Simulation summary

When trigonal Ta3TiV2C6 (tantalum titanium vanadium carbide) [No. 156] is calculated with HSE06 hybrid DFT, the near-Fermi-level density of states (DOS, window half-width ≈ 0.4 eV) is 0.310 states/eV per atom. When tetragonal Ta4GaGe (tantalum gallium germanide) [No. 97] is calculated with HSE06 hybrid DFT, the calculated E_gap is 0.00 eV. When trigonal AlSiTe3 [No. 162] is calculated with rVV10 (remark: without LO-TO splitting), the highest-frequency Γ mode without LO–TO splitting is 476 1/cm. When GaB2P2Sb [P3m1] is calculated with HSE06 hybrid DFT, the calculated lowest direct band-gap energy E_dir is 1.175 eV. When monoclinic MgBaB2O5 [No. 5] (+1% biaxial strain in the (100) plane, other dimensions held) is calculated with HSE06 hybrid DFT, the calculated E_gap is 6.01 eV. When MnP-type platinum monogermanide [No. 62] (+3% biaxial strain in the (001) plane) is calculated with mBEEF, the near-Fermi-level density of states (DOS, window half-width ≈ 0.2 eV) is 0.228 states/eV per atom, the strain-induced change in total energy is 22.35 meV/atom and the average in-plane stress (tensile positive) is 6.342 GPa. We ran OFR2 on Ga3N2As [P3m1] and found that its near-Fermi-level density of states (DOS, window half-width ≈ 0.2 eV) is 0.112 states/eV per atom. We ran optB88-vdW on half-Heusler RuNbSb and found that its calculated E_gap is 0.37 eV. When hexagonal MgTi4InN2 (magnesium titanium indium nitride) [No. 187] is calculated with PET-MAD-S 1.6 (machine-learned potential) (remark: without LO-TO splitting), the highest-frequency Γ mode without LO–TO splitting is 574 1/cm. When CaNbO3 [R-3c] is calculated with AM05, the atomic volume is 12.3 A^3/atom. We ran DFT (PBEsol) on zincblende aluminum arsenide (+3% uniaxial strain along [110]) and found that its εs is 11.8. When unstrained AlAs (F-43m) is measured, the static permittivity is 10.06 (300 K). We ran DFT (PBEsol) on rhombohedral CdPb3S4 (cadmium lead sulfide) [No. 160] (at 0.5 GPa) and found that its calculated E_gap is 0.77 eV. We ran r2SCAN meta-GGA on NbW7 [P4/mmm] and found that its phonon-induced electrical resistivity parallel to the basal plane at 300 K is 5.471 μΩ·cm, its phonon-limited electrical resistivity ρc at 300 K is 5.651 μΩ·cm, its λ is 0.189 and its electronic MFP λe (T = 300 K) is 24.43 nm. We ran TM on tetragonal Pt-Pd-Ga compound Pt2PdGa [No. 123] and found that its near-Fermi-level density of states (DOS, window half-width ≈ 0.2 eV) is 0.504 states/eV per atom and its average electron speed at the Fermi level is 6.473 10⁵ m/s. We ran r2SCAN meta-GGA on orthorhombic Cd2MgSe2Te [No. 36] and found that its lowest optical phonon frequency at Γ (imaginary shown as negative) is 27.54 1/cm, its average κL at 300 K is 3.305 W m-1 K-1 and its mean κ_lat of the monoisotopic crystal at T = 300 K is 3.370 W m-1 K-1. We ran HSE06 hybrid DFT on cubic Co-In compound Co7In [No. 225] (remark: doubtful: the cell isn't fully relaxed) and found that its formation energy per atom is -0.04 eV/atom.